Simulation summary

compound	space group	system	theory	volume [Å³ per atom]
BaSrSb4O12	P2/m	-1.5% biaxial strain in the (001) plane	GGA-PBE	15.5